Task: estimate the r2SCAN+U result for the (0001) surface of BaNi4O8 (R-3m).
Answer: adsorption energy of atomic hydrogen on a surface anion -1.50 eV

Task: estimate the r2SCAN+U result for the V3Mn2O8 (1 0 0) surface (C2/m) (on: anion).
Answer: adsorption energy of atomic hydrogen on a surface anion -0.40 eV

Task: estimate the r2SCAN+U result for the W5Li7O16 (1 1 2) surface (P-1) (on: anion).
Answer: adsorption energy of atomic hydrogen on a surface anion -0.70 eV

Q: What does r2SCAN+U give for the V2TiO4 (1 -1 1) surface (P-1) (on: anion)?
A: The adsorption energy of atomic hydrogen on a surface anion is 0.76 eV.

Q: What does r2SCAN+U give for the (110) surface of SrMnGe2O6 (C2/c)?
A: The adsorption energy of atomic hydrogen on a surface anion is 0.51 eV.

Q: What does r²SCAN give for the (010) surface of SnWO4 (Pnna)?
A: The adsorption energy of atomic hydrogen on a surface anion is 0.06 eV.

Q: What does r2SCAN+U with 3 eV on Ti give for the (0001) facet of pyrophanite (TiMnO3) (R-3) (on: anion, u: Ti 3)?
A: The adsorption energy of atomic hydrogen on a surface anion is 0.56 eV.

Task: estimate the r2SCAN+U with 4 eV on V result for the V9Sc7O24 (1 1 -3) surface (P1) (on: anion, u: V 4).
Answer: adsorption energy of atomic hydrogen on a surface anion -0.77 eV

Task: estimate the r2SCAN+U result for the TiFeBiSrO6 (11-20) surface (R3).
Answer: adsorption energy of atomic hydrogen on a surface anion -1.55 eV

Q: What does r2SCAN+U with 3 eV on V give for the α-MnMoO4-type VCrO4 (1 1 0) surface (on: anion, u: V 3)?
A: The adsorption energy of atomic hydrogen on a surface anion is -0.84 eV.

Q: What does r2SCAN+U give for the (10-11) surface of TiNb3O6 (R-3)?
A: The adsorption energy of atomic hydrogen on a surface anion is -0.06 eV.

Task: estimate the r2SCAN+U result for the V3CaO5 (1 2 1) surface (P21/m).
Answer: adsorption energy of atomic hydrogen on a surface anion -0.15 eV

Q: What does r²SCAN give for the M'-type TaYO4 (0 1 0) surface?
A: The adsorption energy of atomic hydrogen on a surface anion is 1.57 eV.

Q: What does r2SCAN+U give for the (100) surface of NiO (Fm-3m)?
A: The adsorption energy of atomic hydrogen on a surface anion is 1.15 eV.

Q: What does r²SCAN give for the NpK2O4 (0 0 1) surface (I4/mmm)?
A: The adsorption energy of atomic hydrogen on a surface anion is -0.03 eV.

Task: estimate the r2SCAN+U with 1 eV on Fe result for the FeNdO3 perovskite (1 2 1) surface (on: anion, u: Fe 1).
Answer: adsorption energy of atomic hydrogen on a surface anion -0.78 eV

Q: What does r2SCAN+U give for the Fe15Ge8O36 (1 0 1) surface (P-1)?
A: The adsorption energy of atomic hydrogen on a surface anion is -1.62 eV.

Task: estimate the r2SCAN+U result for the Mn9Zn3O16 (0 0 1) surface (P-4m2) (on: anion).
Answer: adsorption energy of atomic hydrogen on a surface anion -0.91 eV

Q: What does r²SCAN give for the PrBa2SbO6 (11-20) surface (R-3) (on: anion)?
A: The adsorption energy of atomic hydrogen on a surface anion is -0.59 eV.

Q: What does r²SCAN give for the V2Tl4O7 (0001) surface (P-3m1)?
A: The adsorption energy of atomic hydrogen on a surface anion is 0.52 eV.

Q: What does r2SCAN+U give for the (100) surface of zircon-type ScVO4 (I41/amd)?
A: The adsorption energy of atomic hydrogen on a surface anion is -0.09 eV.

Q: What does r2SCAN+U give for the V4CrFe3O16 (1 1 0) surface (C2)?
A: The adsorption energy of atomic hydrogen on a surface anion is -0.75 eV.